With harmonic transition-state theory on RPBE//rev-vdW-DF2, we obtain for the reaction CH2C* → CHC* + H* on Ru(0001) a log10 of the forward rate constant in s⁻¹ (200 °C) of 4.9, a log10 of the forward rate constant in s⁻¹ (300 °C) of 6.4, a log10 of the forward rate constant in s⁻¹ (400 °C) of 7.4 and a log10 of the backward rate constant in s⁻¹ (300 °C, per site at unit coverages) of 5.6. With harmonic transition-state theory on optB88-vdW//rev-vdW-DF2, we obtain for CHCHCHCH(C)O(ads) → CHCCHCH(C)O(ads) + H(ads) on the Mo(111) surface (remark: the same calculation in rev-vdW-DF2 missed its lab check on barriers) a log10 of the forward rate constant in s⁻¹ (200 °C) of 4.9, a log10 of the forward rate constant in s⁻¹ (300 °C) of 6.4, a log10 of the forward rate constant in s⁻¹ (400 °C) of 7.4 and a log10 of the backward rate constant in s⁻¹ (300 °C, per site at unit coverages) of 5.7.